PBEsol gives the (001) face of aurostibite (AuSb2) (10.2 Å film) a WF of 4.28 eV. r2SCAN gives the cubic Ta(110) surface [Im-3m, No. 229] (13.9 Å film) a WF of 4.84 eV. Experiment gives it a work function of 4.76 eV (bcc, (110) face, mean of published values). LDA predicts that the tetragonal NiCuAl(110) surface [I4mm, No. 107] (10.3 Å film) has a WF of 4.91 eV. PBE gives the trigonal BiSbTe(11-20) surface [P3m1, No. 156] (4.4 Å film) a WF of 4.13 eV. r2SCAN predicts that the hcp Ag(0001) surface (7.2 Å film) has a WF of 4.57 eV. Measurements on Ag (phase not stated) find a work function of 4.26 eV (relatively uncertain value, photoemission). r2SCAN predicts that the orthorhombic PdNiGeSi(100) surface [Pmn21, No. 31] (5.2 Å film) has a WF of 4.53 eV. LDA predicts that the monoclinic Co2GeSi(100) surface [P21, No. 4] (13.6 Å film) has a WF of 4.80 eV. PW91 predicts that an atomically thin sheet of trigonal HfSeTe [P3m1, No. 156] (3 layers) (remark: doubtful) has a WF of 4.91 eV. r2SCAN gives the orthorhombic Pt2GeSi(100) surface [Pmn21, No. 31] (3.6 Å film) a WF of 5.01 eV. PBEsol predicts that the (001) surface of Ta2TiC3 [Immm] (18.8 Å film) has a WF of 4.23 eV. LDA predicts that the rock-salt PbSe(110) surface (10.7 Å film) has a WF of 4.64 eV. PBE gives the rhombohedral Ta2Nb2C3(11-20) surface [R3m, No. 160] (6.2 Å film) a WF of 3.86 eV. PBEsol predicts that the (10-10) surface of AgAl [R-3m] (5.1 Å film) has a WF of 4.40 eV. PBEsol predicts that the trigonal CuAl3(10-10) surface [P-3m1, No. 164] (9.6 Å film) has a WF of 4.09 eV. r2SCAN gives the (100) surface of epsilon-Ti2N [P42/mnm] (9.9 Å film) a WF of 3.44 eV. r2SCAN predicts that the trigonal CoNi2Si6(10-10) surface [P-3m1, No. 164] (13.2 Å film) has a WF of 4.87 eV.